Computed values

Compound; System; Functional; Remark; Result
gaseous GeH2(NCMe); name: (acetonitrile)dihydridogermanium; ωB97M-V without VV10//ωB97X-D3(BJ); -; dipole moment 7.07 D
gaseous MoH(NHSi(OSiH3)3)(CO)5; -; ωB97X-D3(BJ); -; dipole moment 1.89 D
gaseous [MoF4]2; -; PBE0-D3(BJ); a ground state's spin is unsure; "dipole moment 0.01 D; HOMO energy -7.79 eV; theoretical HOMO-LUMO gap 4.39 eV; zero-point energy 47.1 kJ/mol; standard entropy at 298 K 510 J/(mol K); harmonic wavenumber of the strongest infrared band 720 cm-1"
gaseous MoO(acac); name: (acetylacetonato)oxomolybdenum; ωB97M-V without VV10//ωB97X-D3(BJ); a ground state's spin is unsure; dipole moment 5.12 D
single gas-phase pair of neutral Ga and Ag atoms; lowest electronic state found, positive if the Ag end is positive; scalar-relativistic r²SCAN; -; "dipole moment (1.3 Å apart) -0.51 D; dipole moment (1.4 Å apart) -1.07 D; dipole moment (1.5 Å apart) -0.84 D; dipole moment (1.6 Å apart) -0.65 D; dipole moment (1.8 Å apart) -0.42 D; dipole moment (2 Å apart) -0.37 D"
an isolated pair of neutral Ga and Bi atoms; lowest electronic state found, positive if the Bi end is positive; scalar-relativistic r²SCAN; -; "dipole moment (0.35 Å apart) -1.40 D; dipole moment (0.4 Å apart) -4.19 D; dipole moment (0.45 Å apart) -1.92 D; dipole moment (0.5 Å apart) -1.32 D; dipole moment (0.6 Å apart) 1.63 D; dipole moment (0.7 Å apart) 1.41 D"
single gas-phase pair of neutral Y and Ta atoms; lowest electronic state found, positive if the Ta end is positive; scalar-relativistic r²SCAN; -; "dipole moment (1.4 Å apart) -0.56 D; dipole moment (1.5 Å apart) -0.82 D; dipole moment (1.6 Å apart) -1.19 D; dipole moment (1.8 Å apart) -2.23 D; dipole moment (2 Å apart) -3.82 D; dipole moment (2.2 Å apart) -3.61 D"
gaseous GaH2(OiPr); -; PBE0-D3(BJ); -; "dipole moment 1.06 D; HOMO energy -7.82 eV; theoretical HOMO-LUMO gap 6.59 eV; zero-point energy 292.8 kJ/mol; standard entropy at 298 K 358 J/(mol K); harmonic wavenumber of the strongest infrared band 2040 cm-1"
gaseous AlCl2(dmae); name: dichloro(2-dimethylaminoethoxo)aluminium; ωB97M-V without VV10//ωB97X-D3(BJ); -; dipole moment 6.77 D
gaseous GaClBr; name: bromochlorogallium; ωB97M-V without VV10//ωB97X-D3(BJ); -; dipole moment 1.75 D
gaseous GeH3(NMe2); -; PBE0-D3(BJ); -; "dipole moment 0.47 D; HOMO energy -6.27 eV; theoretical HOMO-LUMO gap 6.01 eV; zero-point energy 276.1 kJ/mol; standard entropy at 298 K 336 J/(mol K); harmonic wavenumber of the strongest infrared band 2950 cm-1"
gaseous AlF3(thf); thf: tetrahydrofuran; PBE0-D3(BJ); -; "dipole moment 7.31 D; HOMO energy -9.46 eV; theoretical HOMO-LUMO gap 8.86 eV; zero-point energy 335.1 kJ/mol; standard entropy at 298 K 426 J/(mol K); harmonic wavenumber of the strongest infrared band 864 cm-1"
single gas-phase pair of neutral H and Hg atoms; lowest electronic state found, positive if the Hg end is positive; scalar-relativistic r²SCAN; -; "dipole moment (0.7 Å apart) -0.52 D; dipole moment (0.8 Å apart) -0.69 D; dipole moment (0.9 Å apart) -0.82 D; dipole moment (1 Å apart) -0.85 D; dipole moment (1.1 Å apart) -0.80 D; dipole moment (1.2 Å apart) -0.69 D"
gaseous AsH2(hmds); hmds: bis(trimethylsilyl)amido; PBE0-D3(BJ); -; "dipole moment 0.34 D; HOMO energy -6.85 eV; theoretical HOMO-LUMO gap 6.48 eV; zero-point energy 643.6 kJ/mol; standard entropy at 298 K 561 J/(mol K); harmonic wavenumber of the strongest infrared band 902 cm-1"
gaseous BiMe2(OtBu); -; PBE0-D3(BJ); -; "dipole moment 1.64 D; HOMO energy -6.57 eV; theoretical HOMO-LUMO gap 5.94 eV; zero-point energy 515.9 kJ/mol; standard entropy at 298 K 479 J/(mol K); harmonic wavenumber of the strongest infrared band 1226 cm-1"
gaseous [BMe2(OMe)]2; -; PBE0-D3(BJ); -; "dipole moment 0.00 D; HOMO energy -7.14 eV; theoretical HOMO-LUMO gap 6.89 eV; zero-point energy 642.7 kJ/mol; standard entropy at 298 K 465 J/(mol K); harmonic wavenumber of the strongest infrared band 1035 cm-1"
gaseous SiI2; -; PBE0-D3(BJ); -; "dipole moment 0.63 D; HOMO energy -7.15 eV; theoretical HOMO-LUMO gap 3.88 eV; zero-point energy 4.7 kJ/mol; standard entropy at 298 K 320 J/(mol K); harmonic wavenumber of the strongest infrared band 347 cm-1"
gaseous SiMe2(NiPr2); name: (diisopropylamido)dimethylsilicon; ωB97M-V without VV10//ωB97X-D3(BJ); -; dipole moment 1.15 D
gaseous RhH(CH3O)Cl(PF3)2; -; ωB97X-D3(BJ); a species has a lower, rearranged form; dipole moment 3.45 D
single gas-phase pair of neutral F and Mn atoms; lowest electronic state found, positive if the Mn end is positive; scalar-relativistic r²SCAN; -; "dipole moment (0.125 Å apart) -1.97 D; dipole moment (0.15 Å apart) -0.84 D; dipole moment (0.2 Å apart) 2.20 D; dipole moment (0.25 Å apart) 2.48 D; dipole moment (0.3 Å apart) 2.05 D; dipole moment (0.35 Å apart) 1.30 D"
single gas-phase pair of neutral Ag and In atoms; lowest electronic state found, positive if the In end is positive; scalar-relativistic r²SCAN; -; "dipole moment (0.8 Å apart) 0.71 D; dipole moment (0.9 Å apart) -0.39 D; dipole moment (1 Å apart) -0.24 D; dipole moment (1.1 Å apart) 0.67 D; dipole moment (1.2 Å apart) -0.23 D; dipole moment (1.3 Å apart) -0.66 D"
gaseous TaCl; -; PBE0-D3(BJ); "spin-orbit coupling is treated only roughly; a ground state's spin is unsure"; "dipole moment 2.13 D; HOMO energy -5.50 eV; theoretical HOMO-LUMO gap 2.94 eV; zero-point energy 2.4 kJ/mol; standard entropy at 298 K 257 J/(mol K); harmonic wavenumber of the strongest infrared band 394 cm-1"
gaseous cyclo[CH(CH2CH3)CH2CH2CH2CH2CH2]; -; PBE0-D3(BJ); -; "dipole moment 0.06 D; HOMO energy -8.13 eV; theoretical HOMO-LUMO gap 8.01 eV; zero-point energy 595.7 kJ/mol; standard entropy at 298 K 375 J/(mol K)"
gaseous MnCp(CO)2(thf); thf: tetrahydrofuran; PBE0-D3(BJ); -; "dipole moment 4.96 D; HOMO energy -5.55 eV; theoretical HOMO-LUMO gap 5.06 eV; zero-point energy 583.9 kJ/mol; standard entropy at 298 K 512 J/(mol K); harmonic wavenumber of the strongest infrared band 1994 cm-1"